DFT results

LAK on r2SCAN geometries run on melt-quenched amorphous InGaZnO4 (quench rate 3 K/ps), In atom (bonded to 5 O; 3.94 Å from the defect) at an O vacancy holding one H (charge -1; as H on metal; the missing O was bonded to 2 In, 1 Ga and 1 Zn; nearest metals In at 1.3 Å, In at 2.1 Å, Ga at 2.3 Å, Zn at 2.7 Å and Ga at 3.4 Å) (remark: such values missed their lab check, which had only other elements; a learned potential made the glass; metals trap two of the electrons, and in HSE06 such forms are almost never as stable as charge +1) finished: ¹¹⁵In NMR quadrupolar coupling parameter C_Q = 165 MHz